Computed values

r²SCAN+U+rVV10 run on CuPd(HCO3)(NO3)3 in P21, (100) surface finished: VBM depth below vacuum = 6.80 eV
G0W0 with spin-orbit coupling run on In2Te2S in Imm2 finished: computed band gap = 1.88 eV
DFT-r2SCAN run on LiCuAl in Imma, (211) surface finished: surface energy γ = 1.15 J/m²
a learned potential, on slabs that it relaxed and DFT didn't run on Li4SrCu3F12 in Im-3 finished: average surface energy of the equilibrium crystal shape from slabs relaxed with a machine-learned potential rather than DFT = 0.68 J/m², surface area share of the dominant form in the equilibrium morphology (slabs relaxed by ML potential, not DFT) = 92 %, Wulff shape flatness (MLIP-relaxed slabs, no DFT relaxation) = 1, elongation of the equilibrium crystal shape from slabs relaxed with a machine-learned potential rather than DFT = 1, sphericity Ψ of the Wulff construction from slabs optimized with a machine-learned interatomic potential and not with DFT = 0.92
r²SCAN+rVV10 run on Ta3Se in P4/nmm finished: sliding energy barrier = 7.53 meV/Å^2, interlayer sliding barrier (at the harder gap if there are two) = 7.53 meV/Å^2
DFT-r2SCAN run on Ni3Si2 in Cmcm finished: average volume per atom = 11.1 Å^3/atom
DFT-r2SCAN run on Ir2CuGa3 in C2 finished: K_0 = 196 GPa
r²SCAN+rVV10 run on GeSi2O6 in Pnma finished: E_f = -2.55 eV atom⁻¹
RPBE run on ZrRu3Al2 in Cmmm finished: RPBE-calculated nitrogen adsorption energy ΔE_N* = -0.71 eV
DFT-r2SCAN run on ordered Ga0.25Al0.75Sb0.25As0.75 in Pmm2, (110) facet finished: surface energy γ = 0.95 J/m²
r²SCAN+rVV10 run on Ba3Ag2O2 in Pnma finished: computed band gap = 0.00 eV
GLLB-SC run on ordered Zn2Ga0.5Al2.5S6 in P1 finished: computed GLLB-SC direct–fundamental gap difference = 0.05 eV